Computed values

An O atom (bonded to 3 Ga; 1.75 Å from the defect) at interstitial H (charge +1; as a hydroxyl; nearest metals Ga at 2.4 Å, In at 2.6 Å, Ga at 2.7 Å, Ga at 3.1 Å and Ga at 3.2 Å) in amorphous In-Ga-Zn oxide (In:Ga:Zn = 3:2:1) was studied in r2SCAN (remark: such values missed their lab check; a learned potential made the glass; includes a lasting rearrangement of the glass), where its electric quadrupole coupling constant C_Q of the O-17 nucleus equals 4.06 MHz and its EFG asymmetry parameter η equals 0.60.

An O atom (bonded to 3 Ga; 3.23 Å from the defect) at an O vacancy holding one H (charge +1; as H on metal; the missing O was bonded to 1 In and 2 Ga; nearest metals Ga at 1.9 Å, Ga at 2.1 Å, In at 2.2 Å, Ga at 3.6 Å and Ga at 3.6 Å) in amorphous In-Ga mixed oxide with a molar In-to-Ga ratio of 1:5 was studied in LAK on r²SCAN geometries (remark: such values missed their lab check; a learned potential made the glass), where its electric quadrupole coupling constant C_Q of the O-17 nucleus equals 4.97 MHz.

Within r2SCAN, an O atom (bonded to 1 In, 1 Ga and 2 Zn; to 1 Ga and 2 Zn without the defect; 2.92 Å from the defect) at an O vacancy (charge +2; the missing O was bonded to 1 Ga and 2 Zn; nearest metals Zn at 2.0 Å, Ga at 2.4 Å, Zn at 2.7 Å, Zn at 2.8 Å and Ga at 3.3 Å) in amorphous oxide with a metal composition of In:Ga:Zn = 2:1:3 (remark: such values missed their lab check; a learned potential made the glass; includes a lasting rearrangement of the glass) is found to have an electric quadrupole coupling constant C_Q of the O-17 nucleus of -2.19 MHz and an EFG asymmetry parameter η of 0.51.

Within r2SCAN, an O atom (bonded to 3 Ga; 2.64 Å from the defect) at an O vacancy holding two H (charge +2; as one H on metal and a hydroxyl; the missing O was bonded to 3 Ga; nearest metals Ga at 1.6 Å, Ga at 2.6 Å, Ga at 3.0 Å, Ga at 3.3 Å and Ga at 3.3 Å) in amorphous Ga-Zn mixed oxide with a molar Ga-to-Zn ratio of 5:1 (remark: such values missed their lab check; a learned potential made the glass; the sign means little, as η is near 1) is found to have an electric quadrupole coupling constant C_Q of the O-17 nucleus of 4.47 MHz and an EFG asymmetry parameter η of 0.91.

An O atom (bonded to 3 In and 1 Ga; 3.78 Å from the defect) at an O vacancy holding one H (charge +1; as H on metal; the missing O was bonded to 2 In and 1 Ga; nearest metals Ga at 1.9 Å, In at 2.3 Å, In at 2.6 Å, In at 3.2 Å and In at 3.4 Å) in amorphous In-Ga mixed oxide with a molar In-to-Ga ratio of 2:1 was studied in r2SCAN (remark: such values missed their lab check; a learned potential made the glass), where its electric quadrupole coupling constant C_Q of the O-17 nucleus equals -3.47 MHz and its EFG asymmetry parameter η equals 0.86.

Within r2SCAN, an O atom (bonded to 3 Ga; 3.59 Å from the defect) at interstitial H (charge +1; as a hydroxyl; nearest metals Ga at 2.3 Å, Zn at 2.6 Å, Zn at 2.6 Å, Ga at 3.0 Å and Zn at 3.3 Å) in amorphous Ga-Zn mixed oxide with a molar Ga-to-Zn ratio of 2:1 (remark: such values missed their lab check; a learned potential made the glass) is found to have an electric quadrupole coupling constant C_Q of the O-17 nucleus of 5.17 MHz and an EFG asymmetry parameter η of 0.15.

An O atom (bonded to 2 In and 2 Zn; 2.52 Å from the defect) at an O vacancy holding one H (charge -1; as H on metal; the missing O was bonded to 3 In and 1 Zn; nearest metals In at 1.9 Å, In at 2.1 Å, In at 2.6 Å, Zn at 2.7 Å and In at 2.9 Å) in amorphous In-Zn mixed oxide with a molar In-to-Zn ratio of 2:1 was studied in HSE06 on r²SCAN geometries (remark: such values missed their lab check; a learned potential made the glass; it may ionize in a larger cell; metals trap two of the electrons, and in HSE06 such forms are almost never as stable as charge +1), where its electric quadrupole coupling constant C_Q of the O-17 nucleus equals 3.14 MHz.

An O atom (bonded to 2 In, 1 Ga and 1 Zn; 2.78 Å from the defect) at an O vacancy (charge +2; the missing O was bonded to 3 In and 1 Ga; nearest metals In at 2.4 Å, In at 2.5 Å, In at 2.5 Å, Ga at 2.5 Å and Ga at 3.2 Å) in amorphous oxide with a metal composition of In:Ga:Zn = 1:4:1 was studied in HSE06 on r²SCAN geometries (remark: such values missed their lab check; a learned potential made the glass; includes a lasting rearrangement of the glass), where its electric quadrupole coupling constant C_Q of the O-17 nucleus equals 2.11 MHz.

An O atom (bonded to 1 In, 1 Ga and 1 Zn; 3.93 Å from the defect) at an O vacancy holding one H (charge -1; as H on metal; the missing O was bonded to 3 In and 1 Zn; nearest metals In at 2.1 Å, In at 2.1 Å, In at 2.4 Å, Zn at 2.4 Å and Zn at 3.0 Å) in a-InGaZnO4 was studied in r2SCAN (remark: such values missed their lab check; a learned potential made the glass; it may ionize in a larger cell; metals trap two of the electrons, and in HSE06 such forms are almost never as stable as charge +1), where its electric quadrupole coupling constant C_Q of the O-17 nucleus equals 3.51 MHz and its EFG asymmetry parameter η equals 0.50.

An O atom (bonded to 3 Ga; 3.57 Å from the defect) at interstitial H (charge -1; as a hydroxyl; nearest metals Zn at 2.4 Å, Zn at 2.5 Å, Ga at 2.6 Å, Zn at 2.7 Å and Ga at 2.9 Å) in amorphous Ga-Zn mixed oxide with a molar Ga-to-Zn ratio of 1:1 was studied in LAK on r²SCAN geometries (remark: such values missed their lab check; a learned potential made the glass; metals trap two of the electrons), where its electric quadrupole coupling constant C_Q of the O-17 nucleus equals 5.30 MHz.

An O atom (bonded to 2 Ga and 1 Zn; 3.99 Å from the defect) at interstitial H (charge -1; as H on metal; nearest metals Zn at 1.6 Å, Zn at 1.8 Å, Ga at 3.2 Å, Ga at 3.4 Å and Zn at 3.5 Å) in amorphous Ga-Zn mixed oxide with a molar Ga-to-Zn ratio of 1:2 was studied in HSE06 on r²SCAN geometries (remark: such values missed their lab check; a learned potential made the glass; usually not the lowest form at this charge; includes a lasting rearrangement of the glass), where its electric quadrupole coupling constant C_Q of the O-17 nucleus equals 6.46 MHz.

An O atom (bonded to 2 In and 1 Ga; 2.55 Å from the defect) at interstitial H (charge -1; as H on metal; nearest metals Ga at 1.9 Å, Ga at 2.0 Å, In at 2.0 Å, Zn at 2.6 Å and In at 3.3 Å) in amorphous In-Ga-Zn oxide (In:Ga:Zn = 2:3:1) was studied in HSE06 on r²SCAN geometries (remark: such values missed their lab check; a learned potential made the glass; usually not the lowest form at this charge), where its electric quadrupole coupling constant C_Q of the O-17 nucleus equals 4.10 MHz.

An O atom (bonded to 3 In; to 4 In without the defect; 2.98 Å from the defect) at an O vacancy holding two H (charge +2; as one H on metal and a hydroxyl; the missing O was bonded to 2 In and 1 Zn; nearest metals Zn at 1.8 Å, In at 2.2 Å, In at 2.5 Å, In at 3.4 Å and In at 3.4 Å) in amorphous In-Zn mixed oxide with a molar In-to-Zn ratio of 5:1 was studied in HSE06 on r²SCAN geometries (remark: such values missed their lab check; a learned potential made the glass), where its electric quadrupole coupling constant C_Q of the O-17 nucleus equals 4.71 MHz.

An O atom (bonded to 4 In; 3.38 Å from the defect) at an O vacancy (charge 0; the missing O was bonded to 3 In and 1 Zn; nearest metals In at 2.1 Å, In at 2.1 Å, Zn at 2.6 Å, In at 2.9 Å and Zn at 3.7 Å) in amorphous oxide with a metal composition of In:Ga:Zn = 10:1:1 was studied in LAK on r²SCAN geometries (remark: such values missed their lab check; a learned potential made the glass; the sign means little, as η is near 1), where its electric quadrupole coupling constant C_Q of the O-17 nucleus equals -2.35 MHz.

An O atom (bonded to 3 Ga at 1.87 to 1.94 Å) in a-Ga2O3 (defect-free, melt-quenched sample 6) was studied in HSE06 on r²SCAN geometries (remark: such values missed their lab check; a learned potential made the glass), where its electric quadrupole coupling constant C_Q of the O-17 nucleus equals 6.42 MHz.

An O atom (bonded to 3 In and 1 Ga; 2.49 Å from the defect) at an O vacancy with one H 2.9 Å away (charge -1; as H on metal; the missing O was bonded to 3 In and 1 Zn; the metals nearest to the vacant site are In at 1.9 Å, In at 2.1 Å, Zn at 2.2 Å, In at 2.2 Å and In at 3.6 Å) in amorphous oxide with a metal composition of In:Ga:Zn = 4:1:1 was studied in LAK on r²SCAN geometries (remark: such values missed their lab check; a learned potential made the glass; it may ionize in a larger cell; metals trap two of the electrons, and in HSE06 such forms are almost never as stable as charge +1), where its electric quadrupole coupling constant C_Q of the O-17 nucleus equals 2.25 MHz.

Within LAK on r²SCAN geometries, an O atom (bonded to 1 In, 1 Ga and 1 Zn; to 2 In, 1 Ga and 1 Zn without the defect; 2.43 Å from the defect) at an O vacancy (charge 0; the missing O was bonded to 2 In and 1 Zn; nearest metals In at 1.9 Å, Zn at 2.3 Å, Zn at 2.6 Å, In at 2.7 Å and Zn at 3.2 Å) in amorphous In-Ga-Zn oxide (In:Ga:Zn = 2:1:2) (remark: such values missed their lab check; a learned potential made the glass; it may ionize in a larger cell) is found to have an electric quadrupole coupling constant C_Q of the O-17 nucleus of 3.84 MHz.

Within r2SCAN, an O atom (bonded to 2 In and 2 Zn; 3.68 Å from the defect) at interstitial H (charge -1; as a hydroxyl; nearest metals Zn at 2.2 Å, Zn at 2.4 Å, Zn at 2.5 Å, Zn at 2.5 Å and Zn at 2.6 Å) in amorphous In-Zn mixed oxide with a molar In-to-Zn ratio of 1:2 (remark: such values missed their lab check; a learned potential made the glass; it may ionize in a larger cell; metals trap two of the electrons, and in HSE06 such forms are almost never as stable as charge +1; includes a lasting rearrangement of the glass) is found to have an electric quadrupole coupling constant C_Q of the O-17 nucleus of -1.88 MHz and an EFG asymmetry parameter η of 0.17.

An O atom (bonded to 2 In and 1 Ga; 2.82 Å from the defect) at two interstitial H from a split H2 (charge 0; as one H on metal and a hydroxyl; the metals nearest to either H are In at 1.8 Å, Ga at 2.3 Å, In at 2.7 Å, In at 2.7 Å and In at 2.8 Å) in amorphous In-Ga oxide (In:Ga = 1:1) was studied in HSE06 on r²SCAN geometries (remark: such values missed their lab check; a learned potential made the glass), where its electric quadrupole coupling constant C_Q of the O-17 nucleus equals 5.79 MHz.

Within LAK on r²SCAN geometries, an O atom (bonded to 3 Ga; 2.83 Å from the defect) at an O vacancy holding two H (charge +2; as one H on metal and a hydroxyl; the missing O was bonded to 3 Ga; nearest metals Ga at 2.0 Å, Ga at 2.1 Å, Ga at 2.3 Å, Ga at 2.8 Å and Ga at 3.1 Å) in amorphous In-Ga mixed oxide with a molar In-to-Ga ratio of 1:2 (remark: such values missed their lab check; a learned potential made the glass) is found to have an electric quadrupole coupling constant C_Q of the O-17 nucleus of 5.28 MHz.